Calculated properties

## Re2WO9 (P4/mmm)
MACE-MPA-0 (machine-learned potential) results
volume: 13.9 Å³ per atom